Simulation summary

Within PBE0-D3(BJ)//ωB97X-D3(BJ), gaseous COS (name: carbonyl sulfide) (remark: not checked against measurements; the ion is at best metastable) is found to have an adiabatic electron affinity of 0.05 eV and an anion vertical detachment energy of 1.56 eV.
Within ωB97M-V//ωB97X-D3(BJ), gaseous HCOCl (name: formyl chloride) (remark: not checked against measurements) is found to have an adiabatic electron affinity (the anion is in loosely held pieces) of 0.66 eV.
gaseous SiF4(NHMe2) (name: (dimethylamine)tetrafluorosilicon) was studied in ωB97M-V//ωB97X-D3(BJ) (remark: not checked against measurements; the ion is at best metastable; a dipole-bound anion wouldn't show in this basis), where its adiabatic electron affinity (the anion is in loosely held pieces) equals -0.61 eV.
Within CCSD(T)//ωB97X-D3(BJ), gaseous ZnO (name: zinc monoxide) (remark: the neutral has a lower form) is found to have an adiabatic electron affinity of 2.48 eV.
Within ωB97M-V//ωB97X-D3(BJ), gaseous WHF (name: fluorohydridotungsten) (remark: not checked against measurements; a ground state's spin is unsure) is found to have an adiabatic electron affinity of 1.25 eV and an anion vertical detachment energy of 1.39 eV.
gaseous Co(acac)2 (name: bis(acetylacetonato)cobalt) was studied in PBE0-D3(BJ)//ωB97X-D3(BJ) (remark: not checked against measurements; the double hybrid and the other functionals disagree; a ground state's spin is unsure), where its adiabatic electron affinity equals 0.11 eV and its anion vertical detachment energy equals 0.68 eV.
Within ωB97M-V//ωB97X-D3(BJ), gaseous RuF (name: ruthenium monofluoride) (remark: not checked against measurements; unsure, as CCSD(T) disagrees; includes a large, rough spin-orbit shift) is found to have an adiabatic electron affinity of 1.13 eV.
gaseous Ti(SiH3)3 (name: tris(silyl)titanium) was studied in ωB97M-V//ωB97X-D3(BJ) (remark: not checked against measurements), where its adiabatic electron affinity equals 2.78 eV.
gaseous GaMe(OH2) (name: aqua(methyl)gallium) was studied in ωB97M-V//ωB97X-D3(BJ) (remark: not checked against measurements; more diffuse functions might bind the anion more; the ion is at best metastable; a dipole-bound anion wouldn't show in this basis), where its adiabatic electron affinity (the anion is in loosely held pieces) equals -0.02 eV.
Within ωB97M-V//ωB97X-D3(BJ), gaseous ZnMe(NiPr2) (name: (diisopropylamido)(methyl)zinc) (remark: not checked against measurements; the ion is at best metastable) is found to have an adiabatic electron affinity of -0.44 eV and an anion vertical detachment energy of 0.50 eV.
Within PBE0-D3(BJ)//ωB97X-D3(BJ), gaseous ZnMe(OH) (name: hydroxo(methyl)zinc) (remark: not checked against measurements; more diffuse functions might bind the anion more; the ion is at best metastable) is found to have an adiabatic electron affinity of -0.12 eV and an anion vertical detachment energy of 0.18 eV.
gaseous In(NMe2) (name: (dimethylamido)indium) was studied in ωB97M-V//ωB97X-D3(BJ) (remark: not checked against measurements; more diffuse functions might bind the anion more), where its adiabatic electron affinity equals 0.12 eV and its anion vertical detachment energy equals 0.12 eV.